La3Rh4Pb13 (Pm-3n): calculated and measured properties

### Band gap
| source | value | notes |
|---|---|---|
| DFT (r2SCAN) | 0.00 eV | calculated |
| expt. | 0 eV | Pr3Rh4Sn13 type, cP40, a metal, no gap |